| Formula | Symmetry | Case | Method | Result |
|---|---|---|---|---|
| MgHg3Zn2S6 | #156 | -0.75% uniaxial strain along [0001] | DFT (PBE) | elastic strain energy 0.389 meV atom⁻¹; σ (uniaxial, tension positive) -0.572 GPa |
| Ce2YO3 | #164 | - | DFT (PBE) | atomic volume 15.0 Å³/atom |